1. TaCo (Cmcm, no. 63): MACE-MPA-0 (machine-learned potential) VRH shear modulus G 67.80 GPa, Hill-averaged Young's modulus 185.2 GPa, Poisson's ratio (Voigt–Reuss–Hill average) 0.366, speed of sound (longitudinal, polycrystalline) 4.789 km/s, isotropic aggregate V$_S$ 2.202 km/s, θ$_D$ from the mean sound velocity 304.7 K
2. HfZr$_2$CrN$_4$ (C2, no. 5): r2SCAN meta-GGA DOS within ~0.4 eV of E$_F$ 0.330 states/eV per atom, spin polarisation in the vicinity of the Fermi level 12.63 %, largest atomic spin magnetic moment 2.773 μB
3. NpNi$_2$Ge$_2$ (I4/mmm, no. 139): r2SCAN meta-GGA net magnetic moment μ 0.00 Bohr magnetons per atom
4. GaB$_3$N$_2$P$_2$, ultrathin sheet, +2% in-plane uniaxial strain perpendicular to the shortest lattice vector: GW (G0W0@r²SCAN) theoretical band gap 3.27 eV
5. RbAu$_2$As (Cmcm, no. 63): HLE16 hole effective mass (harmonic mean over directions) 1.002 m_e
6. Al4ZrGeS10 (Amm2): GGA-PBEsol E$_{form}$ -0.91 eV/atom
7. YPd$_4$Cu$_2$Al (R$\bar{3}$m, no. 166): HSE06 hybrid DFT theoretical band gap 0.00 eV
8. Sr$_4$In$_6$O$_{12}$S (I$\bar{4}$3m, no. 217): GGA-PBEsol lowest q = 0 optical phonon frequency ν$_{opt}$ (minus sign if imaginary) 32.91 cm^-1, direction-averaged optical dielectric constant 3.350, polarization-averaged long-wavelength refractive index 1.830, n$_e$ − n$_o$ 0.000
9. C$_2$H$_4$Bi$_4$ (Cc, no. 9): MGGAC electron effective mass m* 0.45 m_e
10. LuNi$_5$ (P6/mmm, no. 191), +3% [0001] uniaxial strain, lateral dimensions fixed: GGA-PBEsol DOS within ~0.2 eV of E$_F$ 1.065 states/eV per atom, spin polarisation in the vicinity of the Fermi level -26.59 %, largest atomic spin magnetic moment 0.369 μB, E$_{strained}$ − E$_{unstrained}$ 11.68 meV atom⁻¹, σ$_{uniaxial}$ (tensile > 0) 9.429 GPa
11. AgAlGeS$_4$ (I$\bar{4}$, no. 82), ε_[001] = +2%, uniaxial: HSE06 hybrid DFT theoretical band gap 3.25 eV
12. Cr3GaC2 (P63/mmc): HISS DOS within ~0.4 eV of E$_F$ 0.174 states/eV per atom, spin polarisation in the vicinity of the Fermi level 57.07 %, largest atomic spin magnetic moment 2.845 μB
13. Na$_2$HgMnCl$_6$ (R3, no. 146), magnetic moments reversed on every other (0001) plane: r2SCAN meta-GGA average volume per atom 23.9 A^3/atom
14. CaAu$_3$Ni$_2$ (P6/mmm, no. 191): GGA-PBEsol bulk modulus K 132 GPa
15. Hf$_3$Zr$_2$TiAu$_6$ (Cmm2, no. 35): r2SCAN meta-GGA E$_{form}$ -0.56 eV/atom
16. Zr$_3$Si$_5$C$_8$ (P3m1, no. 156): GGA-PBEsol (remark: doubtful: the gap is so narrow that the bands may be crossed or inverted) theoretical band gap 0.13 eV
17. C$_4$H$_4$S$_2$ (P2$_1$, no. 4): HSE06+D3 mass density 1.277 g/cm^3, average nearest-neighbor distance 1.254 Å, lattice parameter a 4.313 Å, lattice parameter b 8.768 Å, length of lattice vector c 8.186 Å, β angle of the conventional unit cell 102.5 °
18. InAu$_2$Sb (P4/mmm, no. 123), ε_[100] = +0.5%, uniaxial: r2SCAN meta-GGA average volume per atom 23.0 A^3/atom
19. HfZrAg (Immm, no. 71): GGA-PBEsol E$_{form}$ -0.13 eV/atom
20. Ti$_2$Al$_3$Ir$_3$ (R$\bar{3}$m, no. 166): PET-OMat-S (machine-learned potential) elastic constant C$_{44}$ 80.73 GPa, Poisson's ratio (Voigt–Reuss–Hill average) 0.252, speed of sound (longitudinal, polycrystalline) 5.396 km/s, isotropic aggregate V$_S$ 3.107 km/s, θ$_D$ from the mean sound velocity 416.3 K
21. Y$_4$CGa$_2$ (I4/mmm, no. 139): GGA-PBEsol E$_{form}$ -0.49 eV/atom
22. Mg2Cd3S3Se2 (Imm2), -0.5% uniaxial strain along [001]: GGA-PBEsol electron effective mass m* 0.15 m_e
23. Na$_2$AgBiS$_4$ (I$\bar{4}$, no. 82): r2SCAN meta-GGA E$_{form}$ -0.55 eV/atom
24. BaBF$_5$ (Pmn2$_1$, no. 31): r2SCAN meta-GGA average volume per atom 13.5 A^3/atom
25. Mn$_2$Ag$_2$AsS$_6$ (C2/c, no. 15): r2SCAN meta-GGA (remark: doubtful: the cells may differ in a second way, such as a distortion that only some of them made, so their differences needn't come from the stated change) largest atomic spin magnetic moment 3.635 μB
26. ZrNbTi$_2$V$_2$Ru$_2$ (P$\bar{4}$m2, no. 115): r²SCAN+D3(BJ) net magnetic moment μ 0.00 Bohr magnetons per atom
27. double perovskite LiLa$_2$RuO$_6$, biaxial ε$_∥$ = +2.4%, (001) plane: TM net magnetic moment μ 0.30 Bohr magnetons per atom
28. TaWCo$_3$Cu (R3m, no. 160): HSEsol average volume per atom 12.7 A^3/atom
29. Cu3TeSe3Br (R3m): GGA-PBEsol bulk modulus K 50 GPa
30. Ti$_5$MoCu$_2$ (I4/mmm, no. 139): MACE-MPA-0 (machine-learned potential) (remark: without LO-TO splitting) highest optical phonon frequency at Γ 246 cm^-1
31. Hf$_5$TiRh$_8$In$_2$ (P2/m, no. 10), biaxial ε$_∥$ = +1.2%, (100) plane: GGA-PBEsol average volume per atom 16.7 A^3/atom
32. Mg$_2$HfZrRh$_2$Ga$_2$ (Fmm2, no. 42): BEEF-vdW (remark: doubtful) energy relative to the P$\bar{4}$m2 ordering with 100% unlike pairs 24.12 meV atom⁻¹